Computed values

Formula & Symmetry & System & Functional & Remark & Result \\
\hline
an O vacancy near the interface of amorphous Al2O3 on monolayer WSe2 & - & 2.1 Å into the amorphous Al2O3 from interface 1, at a site bonded to 3 Al, Fermi level at the VBM of monolayer WSe2, against O2 molecules & HSE06+D3(BJ) & one site in one model; not checked against measurements & defect formation energy E_f for q = +1 4.72 eV; defect formation energy E_f for q = 0 5.98 eV \\
amorphous In-Ga-Zn oxide (In:Ga:Zn = 1:2:1) & - & O atom (bonded to 2 In and 1 Ga at 1.87 to 2.10 Å), defect-free, quenched sample 5 & HSE06 on r²SCAN geometries & such values missed their lab check; a learned potential made the glass & ¹⁷O C_Q 5.86 MHz \\
cubic diamond (carbon) & - & gold on a lattice site, total magnetic moment 1 μB for q = +2 and 2 μB for q = +1 & DD-r²SCAN & the spin is unsure; from an extrapolated curve; such barriers missed their lab check, and real ones can be far lower & classical thermal barrier for hole capture from the 1D configuration-coordinate model, starting charge state +1 0.32 eV \\
amorphous SiO₂ with an areal fluorine density of 4.1 atoms/nm² & - & etch step (*O)SiF3 + CHF3(g) → *OCHF2 + SiF4(g) (CHF3 breaking the last Si-O back bond; once the site has reacted with 2 HF), reacting Si initially has nearest neighbors F at 1.56, 1.57 and 1.57 Å and O at 1.60 Å and loses its bond to the one at 1.60 Å, 1.45 nm² cell & rev-vdW-DF2//r²SCAN+rVV10 & not checked against measurements; a better way to the gas may need less; one patch of a glass that a learned potential made; one site of one small amorphous model; the surface is metastable, as it has a lower form & energy required to desorb the volatile reaction product 0.21 eV \\
a shorted capacitor of monoclinic (P21/c) HfO2 (001) between Ir(110) electrodes & - & 8 cation planes thick, clamped to the polar phase's lattice, twofold axis a along the polar phase's long axis, fcc Ir strained to fit the film, abrupt single-domain model, at the wider of its two interfaces & r²SCAN+rVV10 & not checked against measurements & areal density of O(film)–Ir(electrode) contacts 6.4 per nm²; minimum distance between O in the film and Ir in the electrode 1.93 Å; mean contact distance d(O_film–Ir_electrode) 2.02 Å; areal density of Hf(film)–Ir(electrode) contacts 22.9 per nm²; minimum distance between Hf in the film and Ir in the electrode 2.84 Å; mean contact distance d(Hf_film–Ir_electrode) 3.31 Å \\
missing O atom near the interface of a HfO₂ film on Si(001) & - & 2.7 Å into the amorphous HfO2 from interface 1, the upper (001) face of Si against HfO2, total charge +2, reaction: H in the O vacancy + H on a nearby anion → the vacancy + H2 & r²SCAN + transition-state theory with a kT/h prefactor & one path at one site in one model; not checked against measurements & order of magnitude, log10(k/s⁻¹), of the forward rate with zero-point vibrational energy correction at 125 °C 2.3; order of magnitude, log10(k/s⁻¹), of the forward rate with zero-point vibrational energy correction at 400 °C 6.9; base-10 logarithm of the reverse rate constant (s⁻¹) including zero-point energy at 125 °C -7.7; base-10 logarithm of the reverse rate constant (s⁻¹) including zero-point energy at 400 °C 1.0 \\
wurtzite AlN & P63mc & C on N's site next to Mg on Al's site, charge +1, spin 1/2, about C1 symmetry, nucleus: Al with 3 N at 1.85 to 1.90 Å and 1 C at 2.25 Å, 2.25 Å from the atom with the most spin & DFT-HSE06 & this charge is never the stable one; the isotropic part lacks core polarization & aluminum-27 A-tensor principal value closest to zero 19.8 MHz; principal ²⁷Al hyperfine coupling of second-largest magnitude 20.3 MHz; ²⁷Al principal hyperfine constant A_ii (largest in magnitude) 40.3 MHz \\
substitutional Sc at the Ir site 4.4 Å below the Al/Ir-terminated IrAl(110) surface & - & - & RPBE on rescaled rev-vdW-DF2 geometries & the same calculation in rev-vdW-DF2 missed its lab check on pure metals & substitution energy of Sc for Ir relative to bulk Sc and bulk Ir 1.36 eV \\
aqueous cleavage of the Si-O bond of Si(OH)2-O in the ring Si(OH)2O(SiH2O)3 (a cluster model of SiO2) by HF with HCl & - & explicit solvation by 3 extra waters, 1 molar etchant in preassociated form, associative channel & LC-ωPBE-D3(BJ)/SMD//B3LYP-D4 & this method missed its lab check; in ωB97M-V/SMD it lies below a neighboring minimum, so is no barrier from that side & TS3 free energy referenced to the free reactants (H transfer, 25 °C) 44.0 kJ/mol; Gibbs free energy change at 25 °C on going from the separated reactants to transition state 4 (breaking of the Si-O bond) 45.8 kJ/mol \\
single In-for-Si substitution in the surface plane of Ti₅Si₃(0001) with mixed Si/Ti termination & - & In moves off-site on relaxation & RPBE on rescaled rev-vdW-DF2 geometries & the same calculation in rev-vdW-DF2 missed its lab check on pure metals & formation energy of substitutional In at the Si site relative to InH₃(g) − 3/2 H₂(g) and Si(s) -0.56 eV \\
Si-O bond breaking by HF(aq) in SiO₂ modeled as a Si(OH)₃-OSi(OH)₃ cluster & - & explicit solvation +1 H₂O, etchant 1 mol·L⁻¹, associative alternative to the lowest path located & r²SCAN-D4/SMD//B3LYP-D4 & this method missed its lab check & largest free energy barrier at 25 °C measured from the reactants or any preceding minimum 64.1 kJ/mol \\
CH₃CH₂OH* → CH₃CHOH* + H* on Mo(110) precovered with 1.7 C₆H₆/nm² & - & 1.75 nm² of surface per periodic cell & harmonic transition-state theory on RPBE//rev-vdW-DF2 & - & log10 of the reverse rate constant in s⁻¹ at 300 °C, per site at unit coverages 5.1 \\